Task: estimate the r2SCAN+rVV10 result for OH adsorbed on α-cristobalite SiO₂(101) with 4.9 Si-H per nm² (not dissociated, surface concentration 0.61E14 cm-2) (remark: not checked against measurements; at best metastable, as a reacted form is lower in r2SCAN+rVV10).
Answer: adsorption energy (negative if bound) -0.14 eV

Task: estimate the optB88-vdW//rev-vdW-DF2 result for the Si-terminated HfSi(210) slab with HBr adsorbed (bulk axes b < c < a) (remark: the same calculation in rev-vdW-DF2 missed its lab check).
Answer: adsorption energy E_ads (negative = bound) -0.62 eV

Q: What does HSE06-D3//r2SCAN+rVV10 give for EtOH adsorbed on bare monoclinic ZrO2(001) (coverage 0.93 per nm², intact) (remark: the surface is metastable, as it has a lower form; at best metastable, as a reacted form is lower in r2SCAN+rVV10)?
A: The adsorption energy (negative if bound) is -1.71 eV.

Q: What does optB88-vdW//rev-vdW-DF2 give for SiH₂Cl₂ on the Si-terminated RhSi(011) surface (MnP type, axes b < a < c) with a precoverage of 17.7 F per nm² (cell cross-section 1.58 nm^2) (remark: the same calculation in rev-vdW-DF2 missed its lab check on clean surfaces; the surface itself rearranges; the layer rearranges into a lower form than its reference; an adsorbed state may be short-lived; the layer has a lower arrangement that the search missed; may include a further rebuilding of the surface)?
A: The adsorption energy E_ads (negative = bound) is -0.46 eV and the ΔE_ads relative to the clean surface (positive = weaker adsorption) is 0.09 eV.

Task: estimate the RPBE//rev-vdW-DF2 result for Al(CH3)2Cl adsorbed on Al-terminated γ-TiAl(110) precovered with 8.8 CH3 per nm² (1.37 nm² cell) (remark: the same calculation in rev-vdW-DF2 missed its lab check on clean surfaces; the surface itself rearranges; the layer rearranges into a lower form than its reference; an adsorbed state may be short-lived; the layer has a lower arrangement that the search missed; the search may have missed a lower arrangement of the layer; may include a further rebuilding of the surface; the layer is metastable).
Answer: adsorption energy E_ads (negative = bound) 1.49 eV

Q: What does optB88-vdW//rev-vdW-DF2 give for HI/Si-terminated NbSi₂(101̄2) with an I precoverage of 5.2 nm⁻² (cell cross-section 1.53 nm^2) (remark: the same calculation in rev-vdW-DF2 missed its lab check on clean surfaces)?
A: The adsorption energy E_ads (negative = bound) is -0.59 eV and the ΔE_ads relative to the clean surface (positive = weaker adsorption) is -0.22 eV.

Task: estimate the optB88-vdW//rev-vdW-DF2 result for SiHCl3 adsorbed on Si-terminated C54-TiSi2(111) precovered with 3.9 (Cp) per nm² (cell cross-section 1.82 nm^2) (remark: the same calculation in rev-vdW-DF2 missed its lab check on clean surfaces; the layer has a lower arrangement that the search missed).
Answer: adsorption energy E_ads (negative = bound) -0.54 eV

Q: What does optB88-vdW//rev-vdW-DF2 give for N₂O/Rh(111) with 1.9 EtCp nm⁻² preadsorbed (cell cross-section 1.57 nm^2) (remark: the same calculation in rev-vdW-DF2 missed its lab check on clean surfaces)?
A: The adsorption energy E_ads (negative = bound) is -0.94 eV.

Q: What does HSE06-D3//r2SCAN+rVV10 give for SiH(NMe2)3 adsorbed on Si(111), with one Cl on each top Si atom (not dissociated, surface concentration 0.87E14 cm-2) (remark: not checked against measurements; the gap nearly closes, so it's sensitive to the cell and method)?
A: The adsorption energy (negative if bound) is -0.51 eV.

Task: estimate the rev-vdW-DF2 result for I/NiSi₂(111) (adatom, Si-terminated surface, preadsorbed Ni at 15.6 nm⁻²) (cell cross-section 1.15 nm^2) (remark: this method missed its lab check on clean surfaces).
Answer: adsorption energy E_ads (negative = bound) -2.90 eV and ΔE_ads relative to the clean surface (positive = weaker adsorption) -0.39 eV

Q: What does r2SCAN+rVV10 give for MgCp2 adsorbed on 4H-SiC(0001), with one H on each top Si atom (not dissociated, surface concentration 1.02E14 cm-2) (remark: not checked against measurements)?
A: The adsorption energy (negative if bound) is -0.37 eV.

Task: estimate the rev-vdW-DF2 result for I/Al₃Ti(110) (adatom, Al-terminated surface, preadsorbed C at 10.7 nm⁻²) (cell cross-section 1.4 nm^2) (remark: this method missed its lab check on clean surfaces; the surface itself rearranges; the layer rearranges into a lower form than its reference; the layer has a lower arrangement that the search missed; may include a further rebuilding of the surface).
Answer: adsorption energy E_ads (negative = bound) -3.68 eV